tungsten diboride (WB2) in R-3m, no. 166
functional: r2SCAN
c33: 948.7 GPa
c44: 301.0 GPa
Voigt-Reuss-Hill Poisson ratio ν_VRH: 0.182
longitudinal sound speed in the polycrystalline material: 7.483 km/s
shear sound speed (polycrystalline): 4.666 km/s
Debye characteristic temperature from elastic data: 721.7 K